Formula	Symmetry	Case	Functional	Remark	Result
4H-CSi	-	carbon–carbon defect pair (C_{Si}–Cᵢ)	r2SCAN	-	pairing energy (> 0 is attractive) for C_{Si}⁰ + Cᵢ²⁺ ⇌ (C_{Si}-Cᵢ)²⁺ 3.74 eV; pairing energy (> 0 is attractive) for C_{Si}⁰ + Cᵢ⁺ ⇌ (C_{Si}-Cᵢ)⁺ 3.61 eV; pairing energy (> 0 is attractive) for C_{Si}⁰ + Cᵢ⁰ ⇌ (C_{Si}-Cᵢ)⁰ 3.53 eV; pairing energy (> 0 is attractive) for C_{Si}⁰ + Cᵢ⁻ ⇌ (C_{Si}-Cᵢ)⁻ 3.40 eV
β-Ga₂O₃	-	carbon–hydrogen defect pair (C_{O}–Hᵢ)	HSE06	-	pairing energy (> 0 is attractive) for Fermi energy at mid-gap -0.26 eV; pairing energy (> 0 is attractive) for Fermi energy at the conduction band edge 2.52 eV; pairing energy (> 0 is attractive) for neutral defects 1.50 eV
monoclinic O₂Zr	P2₁/c	nitrogen–hydrogen defect pair (N_{O}–Hᵢ)	HSE06	N_O–H_i(+6) may not be converged	pairing energy (> 0 is attractive) for Fermi level at the host's own trapped hole's level -0.58 eV
HfO₂	Pca2₁	aluminum–magnesium defect pair (Al_{Hf}–Mg_{Hf})	r2SCAN	the host may rearrange around Al_Hf–Mg_Hf(-1); the host may rearrange around Mg_Hf(0)	pairing energy (> 0 is attractive) for Al_{Hf}⁻ + Mg_{Hf}⁰ ⇌ (Al_{Hf}-Mg_{Hf})⁻ 1.17 eV